Simulation summary

compound, system, theory, remark, lower end of the band's harmonic frequency range [cm^-1], harmonic frequency ω of the band's highest-frequency mode [cm^-1]
otherwise H-saturated Si(110) surface, "band of the antisymmetric C-H stretch of CH3 bonded to Si (2 modes per cell) at the reacting site after the step Ga(CH3)3(g) → Ga(CH3)2* + CH3* (at two bonded surface atoms (bare Si and bare Si)), A_cell = 1.3 nm²", r²SCAN+rVV10, the product may have lower forms, 3087, 3108